Calculated properties

Σ25(710)[001] symmetric tilt GB in fcc Rh / DFT (PBEsol) (remark: not checked against measurements) / work of separation per unit area: 4.25 J/m2
Σ41 (910)[001] symmetric tilt grain boundary in fcc Ir / DFT (PBEsol) (remark: not checked against measurements) / work of separation per unit area: 4.88 J/m2
Σ79 (11 1 6)[11-2] symmetric tilt grain boundary in bcc Ta / DFT (PBEsol) (remark: not checked against measurements) / work of separation per unit area: 4.08 J/m2
the Σ3 (55-1)/(117)[1-10] asymmetric tilt grain boundary in rock-salt TiN / RPBE (remark: not checked against measurements; a lower structure may exist; the cut leaves faces that lie above the crystal's plain ones) / work of separation per unit area: 2.69 J/m2
junction of two Cu3Au-type Al3Sc(111) electrodes separated by a layer of F with an areal density of 11.5 atoms nm⁻², sequence given from the bottom, parallel close-packed rows, twinned leads / r2SCAN meta-GGA (remark: this method missed its lab check; an idealized interface; the parted faces rebuild; a lower structure may exist) / work of separation at the weakest cut: 0.91 J/m2
Σ5 (210)[001] symmetric tilt grain boundary in bcc Mo / r2SCAN meta-GGA (remark: not checked against measurements) / work of separation per unit area: 4.60 J/m2
Σ29 (730)[001] symmetric tilt grain boundary in diamond-cubic Si / DFT (PBEsol) (remark: not checked against measurements) / work of separation per unit area: 2.60 J/m2
(410)[001] symmetric tilt CSL boundary (Σ = 17) in B1-phase MgO / r2SCAN meta-GGA (remark: not checked against measurements) / work of separation per unit area: 1.22 J/m2
the Σ19 (116)[1-10] symmetric tilt grain boundary in fcc Cu / DFT (PBEsol) (remark: not checked against measurements; a lower structure may exist; the work of separation may be too high; may not be converged; the cut leaves faces that lie above the crystal's plain ones; may depend on the cell's size) / work of separation per unit area: 3.25 J/m2
Σ3 (22-1)/(001) asymmetric tilt grain boundary about [1-10] in RuAl (CsCl structure) / r2SCAN meta-GGA (remark: not checked against measurements) / work of separation per unit area: 3.54 J/m2
(11-23)/(11-23) symmetric tilt interface with common [1-100] axis between two grains of hcp Re / r2SCAN meta-GGA (remark: not checked against measurements) / work of separation per unit area: 5.97 J/m2
Σ7 (321)[-111] symmetric tilt grain boundary in bcc Fe / r2SCAN meta-GGA (remark: not checked against measurements; r2SCAN probably overstates its magnetism) / work of separation per unit area: 3.98 J/m2